Computed values

Fe5Pt4Ni7 (Pmmm) was studied in HSE06, where its ΔE_f equals -0.41 eV per atom. Within PET-MAD-S 1.6 (machine-learned potential), Ge6Se5S (Imm2, no. 44) (remark: doubtful: it includes the strain energy of another functional's geometry) is found to have a ΔE_f of -0.10 eV per atom. MgLaNi2P2 (P-3m1) was studied in r2SCAN+rVV10, where its ΔE_f equals -0.97 eV per atom. LuZnSn2 (P4/nmm) was studied in HSE06 (remark: doubtful: it includes the strain energy of another functional's geometry), where its ΔE_f equals -0.41 eV per atom. ScFeIrRh (F-43m, no. 216) was studied in PET-OMat-S (machine-learned potential), where its ΔE_f equals -0.46 eV per atom. Hf3Pd2CuZn3 (P-62m, no. 189) was studied in PET-OMat-S (machine-learned potential), where its ΔE_f equals -0.45 eV per atom. Within PET-OMAD-S+D3(BJ) (machine-learned potential), MgCdTe2 (Cm, no. 8) is found to have a ΔE_f of -0.51 eV per atom. Cu2Cd3HgGa2Se8 (C2, no. 5) was studied in r2SCAN, where its ΔE_f equals -0.58 eV per atom. Within SCAN, Sc2Zr2Se3S3 (Pm, no. 6) (remark: doubtful: it includes the strain energy of another functional's geometry) is found to have a ΔE_f of -1.82 eV per atom. BaLa5Sb6 (C2/m, no. 12) was studied in r2SCAN, where its ΔE_f equals -1.43 eV per atom. Within SevenNet-l3i5 (machine-learned potential), La2SbO2 (I4/mmm, no. 139) is found to have a ΔE_f of -2.73 eV per atom. MnZnGa4O8 (F-43m, no. 216) was studied in HSE06, where its ΔE_f equals -1.97 eV per atom.